Computed values

Compound & Case & Functional & Remark & Core-level In 3d binding-energy shift (relative to its element's mean in the defect-free film) [eV] \\
\hline
non-crystalline In-Zn oxide of metal composition In:Zn = 2:1 & In atom (with a share of the trapped electrons; neighbours O at 2.07, 2.14 and 2.22 Å; nearest metal Zn at 2.58 Å; 1.84 Å from the defect) at an O vacancy (charge 0; the missing O was bonded to 3 In and 1 Zn; nearest metals Zn at 1.8 Å, In at 1.8 Å, In at 2.5 Å, In at 2.7 Å and Zn at 3.8 Å) & HSE06 ΔSCF on r²SCAN geometries & not checked against measurements; a learned potential made the glass & -0.58 \\
am-In₂O₃ & In atom (neighbours O at 2.00, 2.05, 2.07 and 2.19 Å; nearest metal In at 3.13 Å; 2.56 Å from the defect) at an O vacancy (charge +2; the missing O was bonded to 4 In; nearest metals In at 2.2 Å, In at 2.6 Å, In at 2.7 Å, In at 2.8 Å and In at 3.6 Å) & r²SCAN ΔSCF & not checked against measurements; a learned potential made the glass; includes a lasting rearrangement of the glass; without the cell's charged background, about 0.2 eV higher per unit of positive charge & 0.34 \\
amorphous indium gallium zinc oxide with an atomic ratio of In:Ga:Zn = 10:1:1 & In atom (neighbours O at 2.05, 2.09, 2.11, 2.16 and 2.24 Å; nearest metal In at 3.13 Å; 3.68 Å from the defect) at an O vacancy (charge +2; the missing O was bonded to 3 In and 1 Ga; nearest metals Ga at 2.0 Å, In at 2.3 Å, In at 2.4 Å, In at 2.9 Å and In at 3.5 Å) & LAK ΔSCF on r²SCAN geometries & not checked against measurements; a learned potential made the glass; includes a lasting rearrangement of the glass; without the cell's charged background, about 0.2 eV higher per unit of positive charge & -0.02 \\
non-crystalline In-Ga oxide of metal composition In:Ga = 1:2 & In atom (with a share of the trapped electrons; neighbours O at 2.19, 2.21, 2.26, 2.29 and 2.44 Å; nearest metal Ga at 2.58 Å; 2.74 Å from the defect) at interstitial H (charge -1; as a hydroxyl; nearest metals Ga at 2.4 Å, In at 2.7 Å, Ga at 2.8 Å, Ga at 3.1 Å and Ga at 3.2 Å) & r²SCAN ΔSCF & not checked against measurements; a learned potential made the glass; metals trap two of the electrons, and in HSE06 such forms are almost never as stable as charge +1; includes a lasting rearrangement of the glass; without the cell's charged background, about 0.2 eV higher per unit of positive charge & -0.44 \\